{"formula": "Ba3Pt3Zn", "sg": "C2/m", "xc": "DFT (r2SCAN)", "ρ × λ (worst axis) [×10⁻¹⁶ Ω m²]": 71.1}
{"formula": "SrMg2Al2", "sg": "I4/mmm", "xc": "DFT (r2SCAN)", "ρ × λ (worst axis) [×10⁻¹⁶ Ω m²]": 16.9}
{"formula": "Sr4Al3Si", "sg": "Pmm2", "xc": "DFT (r2SCAN)", "ρ × λ (worst axis) [×10⁻¹⁶ Ω m²]": 59.7, "spin polarization P of the electric current [%]": -10}
{"formula": "V4Mn3Ir", "sg": "Pmmm", "xc": "DFT (r2SCAN)", "ρ × λ (worst axis) [×10⁻¹⁶ Ω m²]": 16.6, "spin polarization P of the electric current [%]": 57}
{"formula": "HfZrTiNi3PdAs4", "sg": "Pm", "xc": "DFT (r2SCAN)", "ρ × λ (worst axis) [×10⁻¹⁶ Ω m²]": 235}
{"formula": "Mg2Pd3Al5", "sg": "Cmc2_1", "xc": "DFT (r2SCAN)", "ρ × λ (worst axis) [×10⁻¹⁶ Ω m²]": 32.7}
{"formula": "LaRh6GeSi3", "sg": "P-6m2", "xc": "DFT (r2SCAN)", "ρ × λ (worst axis) [×10⁻¹⁶ Ω m²]": 24.9}
{"formula": "Ca4AlN", "sg": "Cmcm", "xc": "r²SCAN+rVV10", "ρ × λ (worst axis) [×10⁻¹⁶ Ω m²]": 270, "spin polarization P of the electric current [%]": 50}
{"formula": "La3P2", "sg": "P-3m1", "xc": "r²SCAN+rVV10", "ρ × λ (worst axis) [×10⁻¹⁶ Ω m²]": 70.6, "spin polarization P of the electric current [%]": -14}
{"formula": "Ta3Nb4Zn", "sg": "P4/mmm", "xc": "DFT (r2SCAN)", "ρ × λ (worst axis) [×10⁻¹⁶ Ω m²]": 15.3}
{"formula": "V4SnGeN2", "sg": "P-6m2", "xc": "DFT (r2SCAN)", "ρ × λ (worst axis) [×10⁻¹⁶ Ω m²]": 44.5, "spin polarization P of the electric current [%]": -12}
{"formula": "MnFe6Ge6", "sg": "P6/mmm", "xc": "DFT (r2SCAN)", "ρ × λ (worst axis) [×10⁻¹⁶ Ω m²]": 20.5, "spin polarization P of the electric current [%]": 42}